DFT results

At the RPBE on r2SCAN geometries level, W migration by the vacancy mechanism in RuAl in Pm-3m (on Al's site, paired with a vacancy of Al, rich limits set by the pure elements or spontaneous vacancies, ignoring other compounds) (remark: the same calculation in r2SCAN missed its lab check; the vacancy wasn't relaxed in its final electronic state; diffusion in real samples may be far faster) shows a diffusion activation energy at the equilibrium vacancy concentration under Ru-rich conditions of 6.50 eV and a diffusion activation energy at the equilibrium vacancy concentration under Al-rich conditions of 7.76 eV.
At the PBEsol on r2SCAN geometries level, Fe migration by the vacancy mechanism in Al3Sc in Pm-3m (on Al's site, paired with a vacancy of Al, rich limits set by the pure elements or spontaneous vacancies, ignoring other compounds) (remark: the same calculation in r2SCAN missed its lab check; diffusion in real samples may be far faster) shows a diffusion activation energy at the equilibrium vacancy concentration under Al-rich conditions of 3.23 eV and a diffusion activation energy at the equilibrium vacancy concentration under Sc-rich conditions of 2.60 eV.
At the r2SCAN level, magnesium diffusion by exchange with a vacancy in WSi2 in I4/mmm (Si-site species + V_Si pair, chemical-potential range cut off by elemental precipitation or spontaneous vacancies, stability against other compounds not imposed) (remark: this method missed its lab check; may not be converged with the cell's size; diffusion in real samples may be far faster) shows a diffusion activation energy at the equilibrium vacancy concentration under W-rich conditions of 2.56 eV and a diffusion activation energy at the equilibrium vacancy concentration under Si-rich conditions of 3.03 eV.